Computed values

* freestanding (101)-oriented tetragonal Hf0.5Zr0.5O2 (P42/nmc) thin film with a thickness of 6 cation layers, hkl for a, b, c = 3.6, 3.6, 5.2 Å, Hf and Zr on alternating planes, no adsorbates, 1 Ca_Hf and 1 V_O in each 45 Å² surface cell, dopants in cation layer 1: r2SCAN+rVV10 (remark: not checked against measurements; the doped film is only metastable) solution energy per Ca, taking up rock-salt CaO and giving off monoclinic HfO2 -1.481 eV per Ca, ΔE_vac(doped) − ΔE_vac(undoped) with ΔE_vac taken as dopant-side face minus far face -0.48 eV